First-principles data

harmonic transition-state theory on r2SCAN+rVV10//rev-vdW-DF2 predicts that the surface reaction Mo(NH)F(ads) + H(ads) → Mo(NH)(ads) + HF(ads) on Mo/N-terminated β-Mo2N(001) (remark: the same calculation in rev-vdW-DF2 missed its lab check on barriers; the barrier may be far too high, as the path may not begin at the reactant's lowest pose) has a lg(kf/s⁻¹) at 200 °C, site-normalised, unit coverages of -18.5, a lg(kf/s⁻¹) at 300 °C, site-normalised, unit coverages of -12.8 and a lg(kf/s⁻¹) at 400 °C, site-normalised, unit coverages of -8.9.

r2SCAN molecular dynamics gives a primary knock-on silicon atom in Si [Fd-3m, No. 227] (bonded to 4 Si, 144-atom cell at 0 K, kicked along [-0.6 1 -0.49], 18° from pointing at a bonded neighbour, on a line that passes 0.7 Å from the Si atom 2.2 Å ahead, one trajectory after a recoil of 14.3 eV) an E_pot(t = 3.43 fs) − E_pot(perfect crystal) of 0.99 eV, an E_pot(t = 5.82 fs) − E_pot(perfect crystal) of 3.12 eV, an E_pot(t = 8.52 fs) − E_pot(perfect crystal) of 6.27 eV, an E_pot(t = 12.06 fs) − E_pot(perfect crystal) of 7.36 eV, an E_pot(t = 17.61 fs) − E_pot(perfect crystal) of 4.36 eV and an E_pot(t = 25.41 fs) − E_pot(perfect crystal) of 5.42 eV.

LAK with a full core hole on r2SCAN geometries predicts that an O atom (neighbours Ga at 1.79 Å (which has 4 O), Ga at 1.79 Å (4 O); 2.98 Å from the defect) at an O vacancy (charge +2; the missing O was bonded to 2 In and 2 Zn; nearest metals Zn at 2.3 Å, Zn at 3.1 Å, In at 3.1 Å and In at 3.2 Å) in InGaZnO4 (amorphous, low density, 5.24 g/cm³) (1 eV broadening, energy scale calibrated to ZnO's measured peak) (remark: such values missed their lab check; a learned potential made the glass) has an onset energy of the oxygen K-edge NEXAFS spectrum at the 0.25 Mb level of 531.41 eV, a centroid energy of the O K-edge absorption spectrum between 528 and 548 eV of 538.32 eV, an O K-edge XANES peak energy (peak 1 of 4) of 534.9 eV, an E_peak (O K-edge XAS, 2nd of 4 peaks) of 536.9 eV, a position of the 3rd of 4 oxygen K-edge X-ray absorption peaks of 540.8 eV and an E_peak (O K-edge XAS, peak 4 of 4) of 543.1 eV.

r2SCAN+rVV10 predicts that monoclinic HfO2 (P21/c) alloyed with Si and Sn at 3.12% and 3.12% of the metal sites, respectively (stress-free, one quasi-random Hf30SiSnO64 cell) has a mean static k value at fixed strain of 17.3, a lowest eigenvalue of the clamped static dielectric tensor of 14.5, a middle principal static relative permittivity at fixed strain of 17.5 and a largest principal static dielectric constant at fixed strain of 19.8.

r2SCAN meta-GGA gives substitutional Nb on the Si site (Nb_Si) in beta-Si3N4 (net spin 0 μB at charge -3 and 1 μB at charge -4, in a metastable form at charge -3) (remark: one charge is never the lowest (negative U); an unsure charge correction) a mass-weighted atomic displacement between the relaxed -3 and -4 charge states of 1.60 amu^½ Å and a largest atomic displacement between the -3 and -4 charge states of 0.14 Å.

r2SCAN+rVV10 gives baddeleyite-type (P21/c) ZrO2 with Ge substituting 6.25% of the cations and uncompensated vacancies on 3.12% of the O sites (stress-free, one quasi-random Zr30Ge2O62 cell) an effective coordination number of germanium of 3.0, an average first-shell bond length of Ge of 1.962 Å, an effective coordination number of zirconium of 6.6, an average first-shell bond length of Zr of 2.136 Å, an effective coordination number of oxygen of 3.3 and an average first-shell bond length of O of 2.131 Å.

r2SCAN+rVV10 gives an SnS-type monolayer of SnSe (at +2% biaxial strain, uniform polarization reversal at fixed lattice, s is the path length over all atoms) (remark: not checked against measurements) an E(s = 0.14 Å) − E(s = 0) of 16.7 meV per 4-atom cell, an E(s = 0.31 Å) − E(s = 0) of 67.5 meV per 4-atom cell, an E(s = 0.51 Å) − E(s = 0) of 96.0 meV per 4-atom cell, an E(s = 0.63 Å) − E(s = 0) of 91.0 meV per 4-atom cell and an E(s = 0.8 Å) − E(s = 0) of 80.8 meV per 4-atom cell.

r2SCAN meta-GGA gives Al3Sc (L12, Cu3Au structure type), Σ5 (210)[001] symmetric tilt GB, Si on Al site (substituting for Al 3.9 Å from the boundary plane, one solute atom per 1.12 nm²) (remark: not checked against measurements) an E_seg relative to a substitutional site in bulk Al3Sc (negative if bound) of -0.08 eV.

harmonic transition-state theory on optB88-vdW//rev-vdW-DF2 gives the elementary step C2H5* → C2H4* + H* at the Si/Ti-terminated (0001) surface of Ti5Si3 (remark: the same calculation in rev-vdW-DF2 missed its lab check on barriers; the program warned about an electronic state; the barrier may be too low, as DFT didn't follow the whole path) a log10 k_fwd (s⁻¹) at 200 °C of 5.0, a log10 k_fwd (s⁻¹) at 300 °C of 6.3, a log10 k_fwd (s⁻¹) at 400 °C of 7.3 and a log10(k_rev/s⁻¹) at 300 °C, per site at unit coverages of -0.6.

LAK + Boltzmann transport with a constant mean free path predicts that Sc3GaC [Pm-3m] (r2SCAN structure) (remark: the same calculation in r2SCAN missed its lab check; its Fermi surface is small, so slight doping could change this greatly) has an apparent carrier density 1/(e·abs(⟨RH⟩)) at 295 K of 0.0482 ×10²² cm⁻³ and a μ_Hall/ℓ (T = 295 K, MFP ℓ in nm) of 6.60 cm²/(V s).

harmonic transition-state theory on RPBE//rev-vdW-DF2 gives the reaction Ni(Me-amd)* + H* → Ni* + HMe-amd* on Al/Ni-terminated NiAl(110) (HMe-amd: N,N'-dimethylacetamidine, Me-amd: N,N'-dimethylacetamidinate) (remark: the saddle is only one stage's, and another may be higher; DFT didn't follow the whole path) a lg(kf/s⁻¹) at 200 °C, site-normalised, unit coverages of -1.7, a lg(kf/s⁻¹) at 300 °C, site-normalised, unit coverages of 0.7, a lg(kf/s⁻¹) at 400 °C, site-normalised, unit coverages of 2.3 and a log10(k_rev/s⁻¹) at 300 °C, per site at unit coverages of 13.1.

r2SCAN meta-GGA predicts that a Zn atom (bonded to 4 O; 3.28 Å from the defect) at an O vacancy (charge +2; the missing O was bonded to 2 Ga and 2 Zn; nearest metals Zn at 2.4 Å, Ga at 2.4 Å, Zn at 2.5 Å, Ga at 3.0 Å and Zn at 3.1 Å) in amorphous phase of In-Ga-Zn-O with 1:3:6 cation stoichiometry (remark: such values missed their lab check; a learned potential made the glass) has a ⁶⁷Zn quadrupolar coupling constant C_Q of 24.9 MHz and an electric field gradient asymmetry parameter of 0.69.

r2SCAN meta-GGA gives an O atom (bonded to 2 In and 2 Zn; 3.89 Å from the defect) at an O vacancy holding one H (charge +1; as H on metal; the missing O was bonded to 1 In and 3 Zn; nearest metals Zn at 2.0 Å, In at 2.1 Å, Zn at 2.4 Å, Zn at 2.5 Å and Zn at 3.4 Å) in amorphous phase of In-Ga-Zn-O with 3:1:2 cation stoichiometry (remark: such values missed their lab check; a learned potential made the glass) a ¹⁷O quadrupolar coupling constant C_Q of 3.06 MHz and an electric field gradient asymmetry parameter of 0.82.

HSE06 hybrid DFT predicts that an O atom (bonded to 2 Si at 1.64 to 1.66 Å with an angle of 134°; 2.7 Å from the defect's centre; 3.1 Å into the amorphous SiO2 from the interface) at an O vacancy (charge 0; 5.3 Å into the amorphous SiO2 from the interface) in a stack of SiO2/Si(001) (remark: one small model of the interface) has a ground-state IAO charge of O of -0.91 e.

HSE06 hybrid DFT gives vanadium on Hf's site in free-standing monolayer 1T-HfS2 (remark: the defect holds the carrier little better than the perfect sheet does; one charge is never the lowest in HSE06 (negative U); such values missed their lab check) a (+1/0) level relative to the valence band maximum of -0.12 eV, a (+1/0) level's depth below the conduction band minimum of 2.30 eV and a (+1/0) transition level referenced to vacuum of -7.18 eV.

transition-state theory on r2SCAN+rVV10 predicts that the reaction [C2F3O2]* + Ru(tmm)(CO)3 → [C2F3O2]Ru(tmm)(CO)2* + CO (Ru(tmm)(CO)3 = tricarbonyl(trimethylenemethane)ruthenium) at a full inhibitor layer of CF3COOH (bound by CF3COOH → C2O2F3* + ½ H2; 6.1 per nm²) on Cu (111), bare (1.48 nm² cell, gas at 10 Pa) (remark: not checked against measurements; with estimated vibrations) has an Arrhenius activation energy for desorption of the gaseous product at 250 °C of 0.18 eV, a base-10 logarithm of the Arrhenius A factor for release of the gaseous product from the surface, in s⁻¹, at 250 °C of 14.0 and a log10[k_des(product) (s⁻¹)] at 250 °C of 12.3.

ωB97M-V/SMD//B3LYP-D4 with 12 explicit outer waters plus a DLPNO-CCSD(T) correction found without them predicts that the aqueous association reaction SnF(H2O)3⁺ + F⁻ = SnF2(H2O)⁰ + 2 H2O (remark: the same calculation in ωB97M-V/SMD missed its lab check; the method's mean absolute error on like measurements is 2.3 log units) has a log10 of the stability constant at 25 °C of 5.0.

B3LYP-D4/C-PCM with 12 explicit outer waters predicts that [Ru(C6H6NO6)(H2O)2] in aqueous solution (octahedral, doublet, ligand bound by 1 amine N and 3 carboxyl O; ligand, in any protonation state: nitrilotriacetate) has an avg. d(Ru–O_carboxyl) of 2.014 Å, a mean Ru–N_amine distance of 2.059 Å, a mean bond length ⟨Ru–Ow⟩ of 2.128 Å, a hydrogen-bond number NHB (donor: solute, acceptor: outer waters) of 4 and a total number of HBs accepted from the outer solvating waters of 6.

ωB97M-V/C-PCM//B3LYP-D4 gives Si–O bond scission in aqueous SiF3-OSiH3, a molecular model of SiO2, by H2O with the aid of HF (3 further explicit waters, etchant at 1 mol/L, associative path) (remark: this method missed its lab check) a G_rel of the 4th TS (Si–O bond-breaking step, 25 °C, separated reactants as reference) of 54.0 kJ mol⁻¹ and a relative Gibbs energy of the post-reaction complex (25 °C, separated reactants as zero) of 36.2 kJ mol⁻¹.

LAK + Landauer transport gives an interstitial boron impurity at the (131) twin interface in C54 TiSi2 (2.74 solute atoms per nm², with a the shortest axis and c the longest) (remark: the same calculation in r2SCAN missed its lab check on pure metals' clean boundaries; may not be converged) an excess specific resistance relative to the clean boundary of -0.15 fΩ m², an area-normalized resistance of 1.76 fΩ m², an electron reflection coefficient R (mean) of 52.6 % and a Landauer conductance divided by cross-sectional area of 0.2980 ×10¹⁵ S/m².

PBE0-D3(BJ)/SMD//B3LYP-D4 with 12 explicit outer waters predicts that the formation of [BF3(OH)]⁻ and H2O from [BF2(OH)2]⁻ and HF in aqueous media (remark: not checked against measurements, and ωB97M-V/SMD's mean absolute error on binding constants is 1.8 log units) has a log_10 K (25 °C) of 3.2.

ωB97M-V/C-PCM//B3LYP-D4 predicts that the aqueous cleavage of the Si-O bond of Si(OSiH3)3-OSiH3 (a cluster model of SiO2) by water (3 further explicit waters, in pure water, associative path) (remark: this method missed its lab check; in ωB97M-V/SMD it lies below a neighboring minimum, so is no barrier from that side) has a ΔG of TS1 for Si-O bond formation at 25 °C with respect to the separate reactants of 60.8 kJ mol⁻¹, a G(TS2) − G(separated reactants) for H transfer at 25 °C of 90.6 kJ mol⁻¹ and a ΔG‡ for Si-O cleavage with H transfer via TS3 measured from the separated reactants at 25 °C of 85.4 kJ mol⁻¹.

HSE06 on r2SCAN geometries gives an In atom (bonded to 6 O at 2.12 to 2.35 Å) in amorphous phase of In-Ga-Zn-O with 2:2:1 cation stoichiometry (defect-free, quenched sample 3) (remark: such values missed their lab check, which had only other elements; a learned potential made the glass) a ¹¹⁵In C_Q of -176 MHz.

GGA-PBEsol predicts that a Cr interstitial defect (Cr_i) in α-quartz SiO2 (in the lowest form on its migration path) (remark: not checked against measurements) has a relaxation volume ΔV_rel of the +2 charge state, Fermi energy at the valence band edge of 0.8 Å3 and an Ω_rel for q = +2 with EF at the conduction-band minimum of 25.8 Å3.